* triclinic Au3AlO6 [P-1]: MACE-MPA-0+D3(BJ) (machine-learned potential) formation energy -0.92 eV atom⁻¹